Task: estimate the GGA-PBEsol result for YIn₂Cu₃O₆ (C2/m).
Answer: mean atomic volume 14 Å³/atom